PET-OMat-S (machine-learned potential) predicts that lead replacing tin in Cu2 S4 Sn1 Zn1 (Pmn2_1, #31) (site fraction 1/4) has a substitution energy of 0.77 eV.